Calculated properties

Compound & System & Functional & Remark & Result \\
\hline
clean (0001) facet of Ru & reaction Ru(EtCp)(dmpd) → C14H19Ru* + H* (by C-H scission; Ru(EtCp)(dmpd) = (2,4-dimethylpentadienyl)(ethylcyclopentadienyl)ruthenium) at a full inhibitor layer of (dimethylamino)trimethylsilane (bound by SiMe3(NMe2) → SiC5H14N* + ½ H2; 1.9 per nm²), supercell area of 1.57 nm² & r²SCAN+rVV10 & the inhibitors move aside, over an unknown barrier & reacting C-H distance at the transition state 1.57 Å; reacting H-Ru distance at the transition state 1.70 Å; reacting C-Ru distance at the transition state 2.39 Å \\
clean (110) facet of W & reaction Hf(NMe2)4 → C8H23HfN4* + H* (by C-H scission; Hf(NMe2)4 = tetrakis(dimethylamido)hafnium) at a full inhibitor layer of trimethylamine (bound by NMe3 → C3H8N* + ½ H2; 3.4 per nm²), supercell area of 1.48 nm² & r²SCAN+rVV10 & an unconfirmed saddle; the inhibitors move aside, over an unknown barrier & reacting C-H distance at the transition state 1.62 Å; reacting H-W distance at the transition state 2.13 Å; reacting C-W distance at the transition state 2.70 Å \\